Simulation summary

[r2SCAN-D4//ωB97X-D3(BJ)] gas-phase ion-pair formation e⁻ + Y(NEtMe)2(OH) → Y(NEtMe)2⁺ (rearranged) + OH⁻ + e⁻ (remark: not checked against measurements): reaction threshold energy from thermochemistry at 0 K = 8.46 eV
[r2SCAN-D4//ωB97X-D3(BJ)] the gas-phase dissociative ionization e⁻ + SbCl2(OSiMe3) → SbCl2⁺ + OSiMe3 + 2 e⁻ (remark: not checked against measurements): reaction threshold energy from thermochemistry at 0 K = 12.01 eV
[CCSD(T)//ωB97X-D3(BJ)] gas-phase dissociative electron attachment e⁻ + GaMe2(SiCl3) → GaMe(SiCl3) + CH3⁻ (remark: not checked against measurements): reaction threshold energy from thermochemistry at 0 K = 3.15 eV
[CCSD(T)//ωB97X-D3(BJ)] gas-phase dissociative ionization e⁻ + PMe2(SiMe3) → PMe(SiMe3)⁺ (rearranged) + CH3 + 2 e⁻ (remark: not checked against measurements): reaction threshold energy from thermochemistry at 0 K = 10.10 eV
[CCSD(T)//ωB97X-D3(BJ)] SnCl3⁺ + SiH3O + 2e⁻ channel in electron ionization of gas-phase SnCl3(OSiH3) (remark: not checked against measurements): reaction threshold energy from thermochemistry at 0 K = 12.63 eV
[PBE0-D3(BJ)//ωB97X-D3(BJ)] gas-phase dissociative electron attachment e⁻ + BMe2(OPh) → BMe(OPh) + CH3⁻ (remark: not checked against measurements): reaction threshold energy from thermochemistry at 0 K = 4.39 eV
[r2SCAN-D4//ωB97X-D3(BJ)] dissociative electron attachment to gas-phase Co(OAc)3 forming OAc⁻ and Co(OAc)2 (remark: not checked against measurements): reaction threshold energy from thermochemistry at 0 K = -0.20 eV
[CCSD(T)//ωB97X-D3(BJ)] gas-phase dissociative electron attachment e⁻ + MoOCl(OiPr) → MoCl(OiPr) + O⁻ (remark: not checked against measurements; some of this molecule's thresholds have a large triples correction): reaction threshold energy from thermochemistry at 0 K = 5.48 eV